DFT results

formula & symmetry & case & measured & functional & computed energy gap [eV] \\
\hline
CSi & Pmm2 & -1.2% isotropic strain within the (010) plane & unstrained CSi (6H, P63mc): band gap = 3.03 eV & GFN1-xTB (tight binding) & 0.0 \\